Calculated properties

Task: estimate the r2SCAN+rVV10//rev-vdW-DF2 result for the reaction SiH3CH3* → CH3* + SiH3* on Ni/Si-terminated NiSi(111) precovered with 2.6 PF3 per nm² (1.16 nm² cell) (remark: not checked against measurements).
Answer: Δ$_{r}$E for separately adsorbed species -1.51 eV

Q: What does optB88-vdW//rev-vdW-DF2 give for the reaction Al(CH3CH(CH2)CH3)* + H* → Al* + CH3CH(CH3)CH3* on Al/Cu-terminated θ-CuAl2(101) (remark: this method puts whole depositions too far uphill)?
A: The Δ$_{r}$E for separately adsorbed species is -0.19 eV.

Task: estimate the PBE0-D3(BJ) on r2SCAN+rVV10 geometries result for the reaction Si-Si + CH3OH → Si-OCH3 + H-Si of one molecule with one Si-Si bond in hydrogenated amorphous silicon, with 10% H (modelled as H12Si108) (at one 2.36 Å bond picked as typical, with the attacked Si bonded to 4 Si, and the leaving Si to 4 Si at angles of 88°, 102° and 111° to the bond) (remark: the same calculation in r2SCAN+rVV10 missed its lab check on reaction energies; a learned potential made the glass; some cells of the glass have a lower form).
Answer: reaction energy relative to the gas-phase molecule and the pristine glass (negative = exothermic) 0.90 eV

Task: estimate the r2SCAN+rVV10//rev-vdW-DF2 result for CH$_{3}$CCH(ads) → CH$_{3}$CC(ads) + H(ads) on Al-terminated Ni$_{2}$Al$_{3}$(10$\bar{1}$1) (remark: not checked against measurements).
Answer: Δ$_{r}$E for separately adsorbed species 0.41 eV